- Ru(0001) with a terrace Cl coverage of 6.0 nm⁻², etch step *RuO + *Cl → RuOCl(g) (the Ru is an adatom, and takes Cl from the terrace), 1.01 nm² cell: RPBE//r²SCAN+rVV10 (remark: not checked against measurements; other bonds change too; the product is barely a minimum) reaction energy to the adsorbed products, before desorption -0.03 eV